DFT results

When a HfS2(0001)/KN3(100) heterostructure is calculated with r²SCAN+rVV10 with HSE06 band edges, the valence band offset ΔEv (positive if lower in KN3) is -0.390 eV and the conduction band offset ΔEc (positive if lower in KN3) is -4.06 eV.

When the AlInP2(100) [zincblende (110)]/WSe2(0001) interface, fit 2 is calculated with r²SCAN+rVV10, the separation work is 0.278 J/m^2, the minimum distance across the interface d_min is 3.39 Å and the interface dipole potential is 0.143 eV.

When the HgIn(01-12)/Nb3Si2(110) interface is calculated with r²SCAN+rVV10, the separation work is 2.49 J/m^2, the minimum distance across the interface d_min is 2.69 Å and the work function of HgIn minus that of Nb3Si2 is -0.576 eV.

We ran r2SCAN meta-GGA on Tl3Sn in contact with amorphous Al2O3 (remark: a learned potential made the glass; this method failed a lab check: effective work function on HfO₂) and found that its EWF is 3.92 eV.

We ran r²SCAN+rVV10 with HSE06 band edges on a rhombohedral CuAlO2(01-12)/PbZrO3(001) heterostructure and found that its valence band offset ΔEv (positive if lower in PbZrO3) is 1.47 eV and its conduction band offset ΔEc (positive if lower in PbZrO3) is 1.44 eV.

When SrBa2O3 in P-3m1, #164 is calculated with r2SCAN meta-GGA, the shear elastic modulus is 43 GPa and the E is 108 GPa.

When TiAl on ZnTe(001) is calculated with r²SCAN with HSE06 band edges (remark: this method failed a lab check: a barrier's change between two contacts on one III–V crystal; this method failed a lab check: a barrier's change between two nitrides or other such compounds on Si or Ge), the n-type SBH is 1.30 eV and the p-type SBH is 0.657 eV.

When a Ca3Ti2O7(110)/BiNbO4(010) heterostructure is calculated with r²SCAN+rVV10 with HSE06 band edges, the valence band offset ΔEv (positive if lower in BiNbO4) is -0.607 eV and the conduction band offset ΔEc (positive if lower in BiNbO4) is -0.715 eV.

We ran r²SCAN+rVV10 on Fd-3m ScNi2(111) on Pa-3 CuS2(100) and found that its separation work is 4.52 J/m^2, its minimum distance across the interface d_min is 2.09 Å and its work function of ScNi2 minus that of CuS2 is -1.56 eV.

We ran r²SCAN+rVV10 with HSE06 band edges on the V2AlC(0001)/cubic ZrO2(111) interface, fit 2 (remark: this method failed a lab check: a barrier's change between two metals on one substrate) and found that its n-type SBH is 0.891 eV and its p-type SBH is 4.10 eV.

We ran a dielectric-dependent hybrid + spin-orbit coupling on the Sr0.5Ca0.5Zr0.75Hf0.25O3–SrTixGe1−xO3 (x = 0.75) heterointerface on a (001) Ba0.5Pb0.5TiO3 substrate and found that its valence band offset ΔEv (positive if lower in SrTi0.75Ge0.25O3) is -0.737 eV, its calculated bandgap of Sr0.5Ca0.5Zr0.75Hf0.25O3 is 6.02 eV and its calculated bandgap of SrTi0.75Ge0.25O3 is 3.48 eV.

We ran r²SCAN+rVV10 on the PbS(100)/MgF2(100) interface and found that its separation work is 0.255 J/m^2, its minimum distance across the interface d_min is 3.03 Å and its interface dipole potential is -0.165 eV.

We ran r²SCAN+rVV10 with HSE06 band edges on 1L-BiOCl/1L-WSeS (remark: this method failed a lab check: barrier for holes) and found that its valence band offset ΔEv (positive if lower in BiOCl) is 2.27 eV.

When the MnAl(001)/Nd2O2Se(01-11) interface is calculated with r²SCAN+rVV10 (remark: this method failed a lab check: work of separation), the separation work is 1.13 J/m^2.

We ran G0W0 with the Wannier-Mott model (from r²SCAN) on Ba2CaP2 in Cmcm (remark: with the binding by the Wannier-Mott model) and found that its calculated optical band gap (G0W0-BSE) is 1.59 eV and its lowest zero-momentum exciton energy EX (G0W0/BSE) is 1.59 eV.

We ran r²SCAN+rVV10 on the Cr3C(001)/HoS(100) interface and found that its separation work is 2.48 J/m^2, its minimum distance across the interface d_min is 2.27 Å and its work function of Cr3C minus that of HoS is 2.02 eV.

We ran HSE06 + spin-orbit coupling on the ZnxCd1−xSe (x = 0.1875)–CdSe heterointerface on a (001) Zn0.125Cd0.875Se substrate and found that its conduction band offset ΔEc (positive if lower in Zn0.1875Cd0.8125Se) is -0.0814 eV, its valence band offset ΔEv (positive if lower in CdSe) is -0.0224 eV, its calculated bandgap of Zn0.1875Cd0.8125Se is 1.48 eV and its calculated bandgap of CdSe is 1.37 eV.

We ran r²SCAN+rVV10 on the Ti2AlC(0001)/Sb2Se3(101) interface and found that its minimum distance across the interface d_min is 2.45 Å and its interface dipole potential is -0.365 eV.

We ran r²SCAN+rVV10 with HSE06 band edges on a Ca3PN(110)/CuInS2(110) heterostructure and found that its valence band offset ΔEv (positive if lower in CuInS2) is 0.618 eV and its conduction band offset ΔEc (positive if lower in CuInS2) is 1.05 eV.

When a SrS(100)/GaAs(110) heterostructure is calculated with r²SCAN+rVV10 with HSE06 band edges, the valence band offset ΔEv (positive if lower in GaAs) is -1.27 eV and the conduction band offset ΔEc (positive if lower in GaAs) is 0.840 eV.

We ran r²SCAN+rVV10 on the PtCoO2(0001)/ZrIr3(111) interface and found that its separation work is 6.20 J/m^2, its minimum distance across the interface d_min is 2.74 Å and its work function of PtCoO2 minus that of ZrIr3 is 0.576 eV.

We ran r²SCAN+rVV10 with HSE06 band edges on Fm-3m Al(111) on Cm B4C(010) (remark: this method failed a lab check: a barrier's change between two metals on one substrate) and found that its n-type SBH is 1.87 eV and its p-type SBH is 1.92 eV.

When Pm-3m TiRu(110) on P3121 B2O3(01-11) is calculated with r²SCAN+rVV10 with HSE06 band edges (remark: this method failed a lab check: a barrier's change between two metals on one substrate), the n-type SBH is 3.26 eV and the p-type SBH is 5.25 eV.

When the Pd3Te2(110)/hexagonal MoS2(0001) interface is calculated with r²SCAN+rVV10 with HSE06 band edges (remark: this method failed a lab check: a barrier's change between two metals on one substrate), the n-type SBH is 0.529 eV and the p-type SBH is 0.918 eV.